We ran r2SCAN on a vacancy on O's site in ZnInGaO4 in R3m (ordered model, (1 Ga + 3 In)-coordinated O site, neutral) (remark: a lower structure may have been missed; this charge state may not be the stable one) and found that its vacancy–In distance (3 nearest In atoms) is 2.14 angstrom and its d(vacancy–Ga) for the closest Ga is 2.20 angstrom.